Simulation summary

| Crystal | Symmetry | Functional | Volume [Å³ per atom] |
|---|---|---|---|
| tetragonal Sr2NiH5 | No. 107 | MACE-MPA-0 (machine-learned potential) | 13.3 |
| La2CoSi2 | C2/m | DFT (r2SCAN) | 22.3 |